Simulation summary

| formula | system | functional | result |
|---|---|---|---|
| first transition state in the aqueous cleavage of the B-N bond of B(OH)2-NHBH2 (a cluster model of boron nitride) by HF | 3 further explicit waters, etchant at 1 mol/L, associative path; at this point: B-F forms and H transfer | B3LYP-D4/C-PCM | B-N distance (bond to the leaving group) 1.479 Å; magnitude of the imaginary frequency 315 cm-1; B-F distance (forming bond) 1.924 Å; angle between the forming bond and the bond to the leaving group 100 degrees |
| the third intermediate in the aqueous cleavage of the B-N bond of B(NH2)(OH)-NHB(NH2)2 (a cluster model of boron nitride) by acid hydrolysis with H3O⁺ | 3 further explicit waters, etchant at 1 mol/L, associative path; at this point: adduct | B3LYP-D4/C-PCM | B-N distance (bond to the leaving group) 1.608 Å |
| second intermediate in the aqueous cleavage of the B-N bond of B(OH)2-NHB(NH2)2 (a cluster model of boron nitride) by OH⁻ | 3 further explicit waters, etchant at 1 mol/L, associative path; at this point: adduct | B3LYP-D4/C-PCM | B-N distance (bond to the leaving group) 1.700 Å |
| the second transition state in the aqueous cleavage of the B-N bond of B(OH)2-NHSiH3 (a cluster model of SiBN) by HF | 3 further explicit waters, etchant at 1 mol/L, associative path; at this point: 2 H transfers | B3LYP-D4/C-PCM | B-N distance (bond to the leaving group) 1.542 Å; magnitude of the imaginary frequency 748 cm-1 |
| third transition state in the aqueous cleavage of the B-N bond of B(OH)2-NHB(NH2)2 (a cluster model of boron nitride) by water | 3 further explicit waters, in pure water, associative path; at this point: B-N breaks | B3LYP-D4/C-PCM | B-N distance (bond to the leaving group) 2.074 Å; magnitude of the imaginary frequency 273 cm-1 |
| first intermediate in the aqueous cleavage of the B-N bond of B(OH)2-NHBH2 (a cluster model of boron nitride) by HF2⁻ | 3 further explicit waters, etchant at 1 mol/L, associative path; at this point: adduct | B3LYP-D4/C-PCM | B-N distance (bond to the leaving group) 1.517 Å; B-F distance (new bond) 1.479 Å; angle between the new bond and the bond to the leaving group 109 degrees |
| the second intermediate in the aqueous cleavage of the B-N bond of B(OH)2-NHBH2 (a cluster model of boron nitride) by acid hydrolysis with H3O⁺ | 3 further explicit waters, etchant at 1 mol/L, associative path; at this point: adduct | B3LYP-D4/C-PCM | B-N distance (bond to the leaving group) 1.771 Å |
| second intermediate along the reaction coordinate for B–N cleavage by OH⁻ in water (SiBN modeled as a B(OH)2-NHSiH3 cluster) | 3 further explicit waters, etchant at 1 mol/L, associative path; at this point: adduct | B3LYP-D4/C-PCM | B-N distance (bond to the leaving group) 1.716 Å |